DFT results

CaRu2Ge2 in I4/mmm; DFT-PBE; density of states within about 0.2 eV of the Fermi energy 0.471 states/eV per atom